Computed values

With revTPSS, we obtain for Nb2Si3C5 [R3m, rhombohedral] (-2% uniaxial strain along [0001]) a density of states within about 0.2 eV of the Fermi energy of 0.315 states/eV per atom.
Calculations on an atomically thin sheet of niobium ditelluride with revPBE (remark: without LO-TO splitting) yield a maximum zone-center phonon frequency (no LO-TO splitting) of 261 1/cm.
With GGA-PBE, we obtain for InAl3PAs3 [R3m, rhombohedral] an enthalpy of formation of -0.4 eV/atom.
With revPBE, we obtain for CoPt2Ni [Pmmm] a density of states within about 0.2 eV of the Fermi energy of 1.159 states/eV per atom, an average band velocity magnitude at EF of 3.095 10⁵ m/s, a spin polarization around the Fermi energy of -58.64 % and a maximum spin magnetic moment on a single atom of 2.015 μB.
Calculations on InSbSe3 [R3m] with r²SCAN yield an electron effective mass of 0.18 mₑ.
With r2SCAN+rVV10, we obtain for Ga4AlAs5 [R3m, rhombohedral] a direction-averaged hole mass mh (harmonic mean) of 0.115 mₑ.
Calculations on Pb3ZrTi2O9 [P-3m1] with r2SCAN+rVV10 yield a direction-averaged hole mass mh (harmonic mean) of 0.496 mₑ.
Calculations on TiGeSi [Fdd2, orthorhombic] (at 1.5 GPa) with GGA-PBE yield a density of states within about 0.2 eV of the Fermi energy of 0.369 states/eV per atom.
With LDA, we obtain for ZnPbO2 [P4mm, tetragonal] (+1.6% uniaxial strain along [110], other dimensions held) a theoretical energy band gap of 1.6 eV.
Calculations on a sheet of AlB3N2P2 (-3% biaxial strain in its plane) with GGA-PBEsol (remark: doubtful) yield an E_vac − E_VBM of 4.8 eV.
With LDA, we obtain for MoReS4 [P-6m2, hexagonal] a net magnetization of 0.0 μB/atom.
Calculations on L10 MnNi (at 12 GPa) with r²SCAN yield a net magnetization of 0.0 μB/atom.